Calculated properties

hydroxylated (101) face of α-cristobalite SiO$_{2}$ with 4.9 OH nm⁻² present as single silanols, band of the symmetric C-H stretch of CH3 bonded to Ga (2 modes per cell) at the reacting site after the step O-SiMe3* + GaMe3 → O-GaMe2* + SiMe4 (earlier: SiMe3(NMe2) binds at O-H and loses NMe2 as HNMe2), in-plane cell area of 1.6 nm² | rev-vdW-DF2 (remark: not checked against measurements; the product may have lower forms) | IR intensity per cell with the field normal to the surface: 3.2 km/mol